r2SCAN+rVV10 predicts that NaTbSe2 in R-3m has a mean Bader charge (Na) of 0.86 e, a mean Bader charge (Tb) of 1.88 e and a mean Bader charge (Se) of -1.37 e. HSE06 predicts that Li₂Co₃MnO₈ in C2/m has a calculated least direct gap of 2.48 eV. r²SCAN predicts that Sc3MoC4 in Immm has a calculated band gap of 0.0 eV. r2SCAN+rVV10 gives BiSb₁₁ in Cm a states at the Fermi level per eV per atom of its element (Bi 6s) of 0.005, a states at the Fermi level per eV per atom of its element (Bi 6p) of 0.033, a states at the Fermi level per eV per atom of its element (Sb 5s) of 0.006 and a states at the Fermi level per eV per atom of its element (Sb 5p) of 0.029. r²SCAN gives CaScPt2Zn2 in P-3m1 a colour CIELAB (L*) of 81, a colour CIELAB (a*) of 3, a colour CIELAB (b*) of 10 and a colour CIELAB (C*) of 11. r²SCAN predicts that NiRh₂Te₄ in Fd3̄m has a states at the Fermi level per eV per atom of its element (Ni 3d) of 0.44, a states at the Fermi level per eV per atom of its element (Rh 4d) of 0.24, a states at the Fermi level per eV per atom of its element (Te 5s) of 0.007 and a states at the Fermi level per eV per atom of its element (Te 5p) of 0.34. r2SCAN+rVV10 predicts that Rb₃TlCe₂Se₆ in C2/m has an electron density of states mass of 26 m_e, an effective density of conduction states at 300 K of 3.2e+21 per cm³, a distance to the next conduction band of 0.00 eV, a hole mass of 3.5 m_e, a hole density of states mass of 4.8 m_e and an effective density of valence states at 300 K of 2.6e+20 per cm³. r2SCAN shifted to the HSE06 gap predicts that HgScPuO₆ in P3̄1c has a refractive index at 589 nm (across c) of 2.63 and a refractive index at 589 nm (along c) of 2.41.